DFT results

Crystal, Case, Theory, Remark, Result
the reaction MoH* → Mo* + H* on Mo(321), -, harmonic transition-state theory on r2SCAN+rVV10//rev-vdW-DF2, the same calculation in rev-vdW-DF2 missed its lab check on barriers, "log10 of the forward rate constant in s⁻¹ (200 °C) 11.5; log10 of the forward rate constant in s⁻¹ (300 °C) 11.8; log10 of the forward rate constant in s⁻¹ (400 °C) 12.0; log10 of the backward rate constant in s⁻¹ (300 °C, per site at unit coverages) 11.1"
the reaction Ti(N(CH3)2)Cl* → Ti(N(CH3)2)* + Cl* on Si-terminated C49-TiSi2(021) (axes a < c < b), -, harmonic transition-state theory on RPBE//rev-vdW-DF2, -, "log10 of the forward rate constant in s⁻¹ (200 °C) 10.0; log10 of the forward rate constant in s⁻¹ (300 °C) 10.6; log10 of the forward rate constant in s⁻¹ (400 °C) 11.1; log10 of the backward rate constant in s⁻¹ (300 °C, per site at unit coverages) 9.1"
reaction Rh(CH2CHCHCH2)(Cp)* → Rh(CH2CHCCH2)(Cp)* + H* on Rh(111), -, harmonic transition-state theory on RPBE//rev-vdW-DF2, -, "log10 of the forward rate constant in s⁻¹ (200 °C) 4.5; log10 of the forward rate constant in s⁻¹ (300 °C) 5.9; log10 of the forward rate constant in s⁻¹ (400 °C) 6.8; log10 of the backward rate constant in s⁻¹ (300 °C, per site at unit coverages) -0.4; log10 of the reaction probability per collision from the gas (300 °C) -6.7"
dissociation of cyclo[CH(SiI)CHCHCHCH]* into cyclo[CH(Si)CHCHCHCH]* and I* on the Si-terminated (112) surface of tetragonal MoSi₂, -, harmonic transition-state theory on r2SCAN+rVV10//rev-vdW-DF2, "the same calculation in rev-vdW-DF2 missed its lab check on barriers; close to its periodic image, so may depend on the cell's size; the saddle is mainly another motion than the bond's breaking", "log10 of the forward rate constant in s⁻¹ (200 °C) 6.3; log10 of the forward rate constant in s⁻¹ (300 °C) 7.6; log10 of the forward rate constant in s⁻¹ (400 °C) 8.5; log10 of the backward rate constant in s⁻¹ (300 °C, per site at unit coverages) 7.2"
dissociation step *CNC(CH₃)NC → *CH₃CNC + *CN on the (10-15) facet of Ru, -, harmonic transition-state theory on RPBE//rev-vdW-DF2, -, "log10 of the forward rate constant in s⁻¹ (200 °C) 7.3; log10 of the forward rate constant in s⁻¹ (300 °C) 8.3; log10 of the forward rate constant in s⁻¹ (400 °C) 9.1; log10 of the backward rate constant in s⁻¹ (300 °C, per site at unit coverages) 1.1"
BOC(CH₃)(CHC(CH₃)(O))* → acac* + B* on the Co(0001) surface, acac: acetylacetonate, harmonic transition-state theory on RPBE//rev-vdW-DF2, "only an estimate, as no saddle converged", "log10 of the forward rate constant in s⁻¹ (200 °C) -8.6; log10 of the forward rate constant in s⁻¹ (300 °C) -4.9; log10 of the forward rate constant in s⁻¹ (400 °C) -2.2; log10 of the backward rate constant in s⁻¹ (300 °C, per site at unit coverages) 3.2"
"cleavage of fluorine from surface-bound MoF₅, with MoF₄ and F both staying adsorbed, on Mo₃Si(110) terminated by silicon", -, harmonic transition-state theory on optB88-vdW//rev-vdW-DF2, the same calculation in rev-vdW-DF2 missed its lab check on barriers; further bonds break past the saddle, log10 of the forward rate constant in s⁻¹ (200 °C) 10.9; log10 of the forward rate constant in s⁻¹ (300 °C) 11.3; log10 of the forward rate constant in s⁻¹ (400 °C) 11.6; log10 of the reaction probability per collision from the gas (300 °C) 0.0
elementary step CH₂C(CH₂)NC(CH₃)NCCH₂* → CH₃C(N)NC(CH₂)CH₂* + CH₂C* on Ni-terminated δ-phase Ni₂Si(100) (b < a < c setting), -, harmonic transition-state theory on r2SCAN+rVV10//rev-vdW-DF2, the same calculation in rev-vdW-DF2 missed its lab check on barriers, "log10 of the forward rate constant in s⁻¹ (200 °C) 0.0; log10 of the forward rate constant in s⁻¹ (300 °C) 2.4; log10 of the forward rate constant in s⁻¹ (400 °C) 4.1; log10 of the backward rate constant in s⁻¹ (300 °C, per site at unit coverages) 0.1"
SiICH₂CHCH₂(ads) → CH₂CHCH₂(ads) + SiI(ads) on mixed-terminated (Co/Si) CoSi(100), -, harmonic transition-state theory on RPBE//rev-vdW-DF2, -, "log10 of the forward rate constant in s⁻¹ (200 °C) 2.4; log10 of the forward rate constant in s⁻¹ (300 °C) 4.2; log10 of the forward rate constant in s⁻¹ (400 °C) 5.5; log10 of the backward rate constant in s⁻¹ (300 °C, per site at unit coverages) 5.1"
"surface reaction cyclo[CH₂CH₂CH₂CH₂CH](ads) → cyclo[CH₂CH₂CH₂CHCH](ads) + H(ads) on MnP-type RhSi(011) (Si termination, b < a < c setting)", -, harmonic transition-state theory on r2SCAN+rVV10//rev-vdW-DF2, the same calculation in rev-vdW-DF2 missed its lab check on barriers, "log10 of the forward rate constant in s⁻¹ (200 °C) 1.1; log10 of the forward rate constant in s⁻¹ (300 °C) 3.2; log10 of the forward rate constant in s⁻¹ (400 °C) 4.7; log10 of the backward rate constant in s⁻¹ (300 °C, per site at unit coverages) 7.8"
surface dissociation step CH₃O* + * → CH₃* + O* on Al/Rh-terminated RhAl(110), -, harmonic transition-state theory on r2SCAN+rVV10//rev-vdW-DF2, the same calculation in rev-vdW-DF2 missed its lab check on barriers, "log10 of the forward rate constant in s⁻¹ (200 °C) -0.5; log10 of the forward rate constant in s⁻¹ (300 °C) 1.9; log10 of the forward rate constant in s⁻¹ (400 °C) 3.5; log10 of the backward rate constant in s⁻¹ (300 °C, per site at unit coverages) -2.8"
the reaction Ta((CH3)3CN)(N(CH3)2)3(NH2)* → Ta((CH3)3CN)(N(CH3)2)3(NH)* + H* on N-terminated ε-TaN(10-11), -, harmonic transition-state theory on rev-vdW-DF2, this method missed its lab check on barriers, "log10 of the forward rate constant in s⁻¹ (200 °C) 6.7; log10 of the forward rate constant in s⁻¹ (300 °C) 7.8; log10 of the forward rate constant in s⁻¹ (400 °C) 8.6; log10 of the backward rate constant in s⁻¹ (300 °C, per site at unit coverages) -3.5"
*CH₃CHCH₂ → *CH₃CHCH + *H over Ir(111), -, harmonic transition-state theory on RPBE//rev-vdW-DF2, -, "log10 of the forward rate constant in s⁻¹ (200 °C) 10.0; log10 of the forward rate constant in s⁻¹ (300 °C) 10.5; log10 of the forward rate constant in s⁻¹ (400 °C) 10.8; log10 of the backward rate constant in s⁻¹ (300 °C, per site at unit coverages) 8.4; log10 of the reaction probability per collision from the gas (300 °C) -4.4"
reaction Ti(NH3)CpCl2* → TiCpCl2* + NH3* on N/Ti-terminated TiN(100), -, harmonic transition-state theory on rev-vdW-DF2, this method missed its lab check on barriers, "log10 of the forward rate constant in s⁻¹ (200 °C) 12.5; log10 of the forward rate constant in s⁻¹ (300 °C) 12.6; log10 of the forward rate constant in s⁻¹ (400 °C) 12.6; log10 of the backward rate constant in s⁻¹ (300 °C, per site at unit coverages) 4.1"
reaction Al(EtCp)I* → AlI* + (EtCp)* on Al/Ni-terminated NiAl(110), -, harmonic transition-state theory on r2SCAN+rVV10//rev-vdW-DF2, the same calculation in rev-vdW-DF2 missed its lab check on barriers, "log10 of the forward rate constant in s⁻¹ (200 °C) 7.1; log10 of the forward rate constant in s⁻¹ (300 °C) 8.0; log10 of the forward rate constant in s⁻¹ (400 °C) 8.7; log10 of the backward rate constant in s⁻¹ (300 °C, per site at unit coverages) 9.3"
*CH₃N(CH₃)CH₂CN(CH₃)CH₃ + *O → *CH₃N(CH₂)CH₂CN(CH₃)CH₃ + *OH on Ni(111), -, harmonic transition-state theory on optB88-vdW//rev-vdW-DF2, "the same calculation in rev-vdW-DF2 missed its lab check on barriers; close to its periodic image, so may depend on the cell's size", "log10 of the forward rate constant in s⁻¹ (200 °C, per site at unit coverages) -1.1; log10 of the forward rate constant in s⁻¹ (300 °C, per site at unit coverages) 1.4; log10 of the forward rate constant in s⁻¹ (400 °C, per site at unit coverages) 3.1; log10 of the backward rate constant in s⁻¹ (300 °C, per site at unit coverages) 2.3"